Crystal; System; Theory; Remark; Change in adsorption energy from the clean surface (positive if weaker) [eV]
H adatom on Ru(0001) with 3.1 Me-amd per nm² preadsorbed; 1.59 nm² cell, Me-amd: N,N'-dimethylacetamidinate; rev-vdW-DF2; "this method missed its lab check on clean surfaces; the clean surface's cell may differ in width"; 0.04